ordered CdSe0.5Te0.5 (space group P-4m2, #115), +3% uniaxial strain along [100] by DFT (PBEsol) -> lowest optical phonon at the zone centre (negative if imaginary) 38.54 cm⁻¹
La2Pt8P (space group Amm2, #38) by PET-OMAD-S (machine-learned potential) -> lowest optical phonon at the zone centre (negative if imaginary) 38.05 cm⁻¹
C3H6N2S (space group P21/c), at 1 GPa by rVV10 (remark: doubtful: the cells may differ in a second way, such as a distortion that only some of them made, so their differences needn't come from the stated change) -> lowest optical phonon at the zone centre (negative if imaginary) -57.98 cm⁻¹
Sc3Pt2In (space group P4/mmm, #123) by PET-OMat-S (machine-learned potential) -> lowest optical phonon at the zone centre (negative if imaginary) 48.93 cm⁻¹
Nb5CoSi2 (space group P-4m2, #115) by DFT (PBEsol) -> lowest optical phonon at the zone centre (negative if imaginary) 124.3 cm⁻¹
TaRuCu4 (space group F-43m, #216) by DFT (PBEsol) -> lowest optical phonon at the zone centre (negative if imaginary) 109.2 cm⁻¹
Ti3Ga2 (space group P4/mbm) by DFT-LDA -> lowest optical phonon at the zone centre (negative if imaginary) 118.3 cm⁻¹
Ni2AgSb (space group P4/mmm) by HSE06 hybrid DFT -> lowest optical phonon at the zone centre (negative if imaginary) 30.42 cm⁻¹
Pd5Sn (space group Pmmn, #59) by PET-OMAD-S (machine-learned potential) -> lowest optical phonon at the zone centre (negative if imaginary) 53.95 cm⁻¹
Au2SiSe3 (space group Cc, #9) by PET-OMat-S+D3(BJ) (machine-learned potential) -> lowest optical phonon at the zone centre (negative if imaginary) 30.74 cm⁻¹
LaFeAl2O6 (space group P4/mmm) by SevenNet-l3i5 (machine-learned potential) (remark: not the ground state) -> lowest optical phonon at the zone centre (negative if imaginary) -359.7 cm⁻¹
Ta3Sc2S6 (space group R32, #155) by PET-MAD-S 1.6 (machine-learned potential) -> lowest optical phonon at the zone centre (negative if imaginary) 127.6 cm⁻¹
UCoGa5 (space group P4/mmm, #123), +3% uniaxial strain along [001], other dimensions held by DFT (PBEsol) -> lowest optical phonon at the zone centre (negative if imaginary) 103.8 cm⁻¹
TaNbInC (space group P-3m1, #164) by MACE-MPA-0 (machine-learned potential) -> lowest optical phonon at the zone centre (negative if imaginary) 50.48 cm⁻¹
C6H10O3 (space group P32), at 4 GPa by rVV10 -> lowest optical phonon at the zone centre (negative if imaginary) 47.26 cm⁻¹
Ca3MgW4O16 (space group C2, #5) by MACE-MPA-0 (machine-learned potential) -> lowest optical phonon at the zone centre (negative if imaginary) 73.27 cm⁻¹
Hf6CoTe2 (space group P-62m) by PET-OMat-S (machine-learned potential) -> lowest optical phonon at the zone centre (negative if imaginary) 46.46 cm⁻¹
LiNbIrIn (space group F-43m) by DFT (PBEsol) -> lowest optical phonon at the zone centre (negative if imaginary) 171.2 cm⁻¹
Ru4Ni5 (space group I4/mmm, #139) by MACE-MPA-0 (machine-learned potential) -> lowest optical phonon at the zone centre (negative if imaginary) 117.0 cm⁻¹
C16H8Br2N2O2 (space group P21/c, #14) by rVV10 -> lowest optical phonon at the zone centre (negative if imaginary) 41.29 cm⁻¹
ZrCrAl6 (space group P4/mmm, #123) by r2SCAN meta-GGA (remark: doubtful) -> lowest optical phonon at the zone centre (negative if imaginary) 151.7 cm⁻¹
HgMgSe2 (space group R3m) by DFT (PBEsol) -> lowest optical phonon at the zone centre (negative if imaginary) 31.51 cm⁻¹
Hf2CrPt (space group P4/mmm) by DFT (PBEsol) -> lowest optical phonon at the zone centre (negative if imaginary) 89.07 cm⁻¹
Ba3Zn2Pb2Si2 (space group Cm) by MACE-MPA-0 (machine-learned potential) -> lowest optical phonon at the zone centre (negative if imaginary) 29.81 cm⁻¹
MgTaOs2 (space group P4/mmm, #123) by SevenNet-0 (machine-learned potential) (remark: doubtful: it relaxed to a cell whose proportions differ from the given one's by over 8%) -> lowest optical phonon at the zone centre (negative if imaginary) 78.16 cm⁻¹
Hf4Ru5In (space group P4/mmm, #123) by MACE-MPA-0 (machine-learned potential) -> lowest optical phonon at the zone centre (negative if imaginary) 49.68 cm⁻¹
RbAgC2 (space group P42/mmc, #131) by DFT (PBEsol) -> lowest optical phonon at the zone centre (negative if imaginary) 31.27 cm⁻¹
HfNi4Li (space group F-43m) by SevenNet-l3i5 (machine-learned potential) -> lowest optical phonon at the zone centre (negative if imaginary) 105.3 cm⁻¹
NaBaCoH6 (space group F-43m, #216) by PET-OMat-S (machine-learned potential) -> lowest optical phonon at the zone centre (negative if imaginary) 101.3 cm⁻¹
TaPd6Zn (space group P4/mmm) by DFT (PBEsol) -> lowest optical phonon at the zone centre (negative if imaginary) 108.4 cm⁻¹
Ca3LaPd4 (space group P4/mmm, #123) by MACE-MPA-0 (machine-learned potential) -> lowest optical phonon at the zone centre (negative if imaginary) 38.73 cm⁻¹
C18Br6 (space group Fdd2, #43), at 3 GPa by SevenNet-l3i5+D3(BJ) (machine-learned potential) -> lowest optical phonon at the zone centre (negative if imaginary) 18.26 cm⁻¹